Computed values

r2SCAN+U run on Y2MgMnO6 (C2/m), (111) surface, ending in O over O and O finished: atom-projected moment m of the Mn atoms closest to the surface = 2.47 Bohr magnetons
r2SCAN+rVV10 run on Ta2CTeSe (P3m1, trigonal) finished: enthalpy of formation = -0.74 eV per atom